Simulation summary

compound; space group; system; method; remark; result
LuFe6Ge3Si3; P-6m2; +0.8% uniaxial strain along [0001]; MS2; -; calculated E_g 0.00 eV
ordered InP0.5Sb0.5; R3m, no. 160; -; DFT (PBEsol); -; mean atomic volume 29.7 Å³/atom
SnGeSi; P-3m1; -2.25% uniaxial strain along [11-20]; GFN1-xTB (tight binding); -; "E_strained − E_unstrained 3.208 meV atom⁻¹; stress along the uniaxial loading direction (positive for tension) -1.713 GPa"
orthorhombic MgSiN2; Pna21; +1% biaxial strain in the (010) plane, other dimensions held; PET-OMAD-S (machine-learned potential); -; "E_strained − E_unstrained 2.441 meV atom⁻¹; average in-plane stress (tensile positive) 3.617 GPa"
FeNi2Ge; P4/mmm, no. 123; under biaxial strain of +1% in the (001) plane; DFT (r2SCAN); "not the ground state; doubtful"; mean atomic volume 11.7 Å³/atom
YSn3; Fm-3m, no. 225; P = 3 GPa; DFT (LDA); doubtful; mean carrier speed at the Fermi energy 6.073 10⁵ m/s
ordered Hg0.5Zn0.5Te; P-4m2, no. 115; -; DFT (PBE); -; "G_H 16.74 GPa; VRH Young's modulus 43.97 GPa; stiffness matrix element C11 65.04 GPa; stiffness matrix element C12 20.18 GPa; stiffness matrix element C13 32.35 GPa"
AlSc6InN8; C2/m; -; DFT (PBEsol); -; Al-site bond length averaged over the 6 nearest neighbours 2.157 Å
Mg2SnGeN4; Pc; +1% biaxial strain in the (001) plane; PET-OMat-S (machine-learned potential); -; "E_strained − E_unstrained 1.978 meV atom⁻¹; average in-plane stress (tensile positive) 2.384 GPa"
Hf3Ti2CN4; R3m; -; DFT (PBE); -; density of states N(E) averaged over approximately E_F ± 0.2 eV 0.338 states/eV per atom
BaCuF4; Cmc2_1, no. 36; under biaxial strain of +3% in the (001) plane; rSCAN; -; magnetization M 0.17 μB/atom
ordered RbI0.5Br0.5; P4/mmm, no. 123; -; DFT (PBE); -; "stiffness matrix element C33 28.98 GPa; stiffness matrix element C44 2.94 GPa"